Calculated properties

clean TiN(100), Ti atom (in Cl3Ti; bonded to 3 Cl, and to N and Ti of the surface) of the adsorbed product of the step TiCl4 → TiCl3* + Cl*, adsorbate coverage of 0.86 per nm²; r²SCAN+rVV10 (remark: not fully relaxed in its magnetic state; the product may have lower forms); minimum Ti–Cl bond length: 2.29 Å; longest Ti–Cl bond: 2.31 Å; Ti–N bond length to the surface: 1.96 Å; length of the Ti–Ti bond to the surface: 2.72 Å; height above the topmost non-hydrogen atom of the adsorbate-free surface: 2.0 Å